Compound & Symmetry & System & Method & Result & expt. \\
\hline
wurtzite BeTe & P63mc & - & r2SCAN & density 5.01 g cm⁻³; decomposition energy ΔE$_d$ (compound minus competing phases) 6 meV atom⁻¹; atomisation energy per atom 3.49 eV/atom & BeTe (F-43m): cohesive energy 661 kJ/mol (heats of formation); BeTe (zincblende, F-43m): density 5.09 g/cm³ (calculated density) \\
orthorhombic NaCuO$_2$ (sodium cuprate(III)) & Pnnm & - & r2SCAN & density 4.39 g cm⁻³; decomposition energy ΔE$_d$ (compound minus competing phases) 28 meV atom⁻¹; atomisation energy per atom 3.79 eV/atom & - \\
ZnBe3Se4 & P-4m2 & - & r2SCAN+rVV10 & density 4.62 g cm⁻³; decomposition energy ΔE$_d$ (compound minus competing phases) 19 meV atom⁻¹; atomisation energy per atom 3.91 eV/atom & - \\
BaSnV2O7 & Pc & - & r2SCAN+rVV10 & density 4.54 g cm⁻³; decomposition energy ΔE$_d$ (compound minus competing phases) 82 meV atom⁻¹; atomisation energy per atom 5.85 eV/atom & - \\
orthorhombic Y$_2$BiSe$_4$ & Imma & - & r2SCAN & density 5.72 g cm⁻³; decomposition energy ΔE$_d$ (compound minus competing phases) 145 meV atom⁻¹; atomisation energy per atom 4.48 eV/atom; DOS at E$_F$ 0.40 per eV per atom & - \\
monoclinic BaCaTaN$_3$ & P2$_1$/c & - & r2SCAN & density 6.18 g cm⁻³; decomposition energy ΔE$_d$ (compound minus competing phases) 18 meV atom⁻¹; atomisation energy per atom 5.79 eV/atom & - \\
TiVO3 & R32 & - & r2SCAN+U & density 4.70 g cm⁻³; decomposition energy ΔE$_d$ (compound minus competing phases) 30 meV atom⁻¹ & - \\
orthorhombic Mo$_2$O$_3$(PO$_4$)$_2$ & Fmm2 & - & r2SCAN & density 3.47 g cm⁻³; decomposition energy ΔE$_d$ (compound minus competing phases) 24 meV atom⁻¹; atomisation energy per atom 5.45 eV/atom & - \\
C1b MnAuSn & - & - & r2SCAN & density 9.64 g cm⁻³; decomposition energy ΔE$_d$ (compound minus competing phases) -28 meV atom⁻¹; atomisation energy per atom 3.56 eV/atom; DOS at E$_F$ 0.28 per eV per atom & - \\
monoclinic TaMoO$_4$ & P2/c & - & r2SCAN+U & density 7.95 g cm⁻³; decomposition energy ΔE$_d$ (compound minus competing phases) -62 meV atom⁻¹ & - \\
Ca2TiNbO6 & P21/c & - & r2SCAN & density 4.50 g cm⁻³; decomposition energy ΔE$_d$ (compound minus competing phases) 10 meV atom⁻¹; atomisation energy per atom 6.51 eV/atom; DOS at E$_F$ 0.26 per eV per atom & - \\
MnIrAl4 & Pmmm & no spin & r2SCAN & density 7.32 g cm⁻³; atomisation energy per atom 4.58 eV/atom; DOS at E$_F$ 0.576 per eV per atom & - \\
chalcopyrite CuBS$_2$ & - & - & r2SCAN & density 4.09 g cm⁻³; decomposition energy ΔE$_d$ (compound minus competing phases) -16 meV atom⁻¹; atomisation energy per atom 4.44 eV/atom & - \\
cubic YSc$_6$Se$_8$ & Fm-3m & - & r2SCAN & density 5.03 g cm⁻³; decomposition energy ΔE$_d$ (compound minus competing phases) 24 meV atom⁻¹; atomisation energy per atom 5.15 eV/atom; DOS at E$_F$ 0.45 per eV per atom & - \\
tetragonal Cs$_4$VSe$_4$ & P4$_2$/nmc & - & r2SCAN & density 4.01 g cm⁻³; decomposition energy ΔE$_d$ (compound minus competing phases) -7 meV atom⁻¹; atomisation energy per atom 3.25 eV/atom & - \\
cubic AlCl3 & I4132 & - & r2SCAN & density 1.93 g cm⁻³; decomposition energy ΔE$_d$ (compound minus competing phases) 21 meV atom⁻¹; atomisation energy per atom 3.63 eV/atom & AlCl3 (C2/m): cohesive energy 1395.6 kJ/mol (298.15 K, enthalpy of atomisation at 298 K); AlCl3 (hexagonal): density 2.44 g/cm³ (298 K, fused solid) \\
Ba5Pt2W2O15 & P321 & no spin & r2SCAN & density 8.43 g cm⁻³; atomisation energy per atom 5.71 eV/atom & - \\
defect chalcopyrite mercury indium selenide & - & - & r2SCAN+rVV10 & density 6.20 g cm⁻³; decomposition energy ΔE$_d$ (compound minus competing phases) -22 meV atom⁻¹; atomisation energy per atom 2.98 eV/atom & density 6.3 g/cm³ (defect chalcopyrite) \\
tetragonal V$_3$B$_4$ & P4$_2$/nmc & - & r2SCAN & density 5.52 g cm⁻³; decomposition energy ΔE$_d$ (compound minus competing phases) -8 meV atom⁻¹; atomisation energy per atom 6.42 eV/atom; DOS at E$_F$ 0.31 per eV per atom & V3B4 (Immm): density 5.46 g/cm³ (X-ray) \\
monoclinic K$_2$LiAsO$_4$ & P2$_1$/c & - & PBEsol & density 2.97 g cm⁻³ & - \\
orthorhombic MnRh$_2$O$_4$ & Pnma & - & r2SCAN+U & density 7.43 g cm⁻³; decomposition energy ΔE$_d$ (compound minus competing phases) 56 meV atom⁻¹ & - \\
tetragonal LiCu$_2$GaS$_4$ & I-4 & - & r2SCAN & density 3.71 g cm⁻³; decomposition energy ΔE$_d$ (compound minus competing phases) 90 meV atom⁻¹; atomisation energy per atom 3.66 eV/atom; DOS at E$_F$ 0.73 per eV per atom & - \\
tetragonal Ti$_3$TcO & P4/nmm & - & PBEsol & density 6.66 g cm⁻³; decomposition energy ΔE$_d$ (compound minus competing phases) 75 meV atom⁻¹; DOS at E$_F$ 0.83 per eV per atom & - \\
tetragonal Co$_3$Ti$_{15}$N$_{11}$ & P4/mmm & - & r2SCAN & density 5.68 g cm⁻³; decomposition energy ΔE$_d$ (compound minus competing phases) 25 meV atom⁻¹; atomisation energy per atom 6.30 eV/atom; DOS at E$_F$ 0.40 per eV per atom & - \\